{"formula": "arsenic dangling bond with two Ga back-bond neighbors near the interface between Al2O3 and As-terminated GaAs(001)", "case": "0.7 Å into the GaAs from interface 1, the upper As-terminated (001) face of GaAs against Al2O3, total charge 0, reaction: among the atoms of As-H + HF, a step that breaks As-H and F-H and forms As-As and H-H", "xc": "r²SCAN", "remark": "one path at one site in one model; a more direct path may be much lower; a doubtful saddle; no saddle lies above both ends; not checked against measurements", "TS energy vs. isolated neutral passivated site + HF(g) [eV]": -0.30}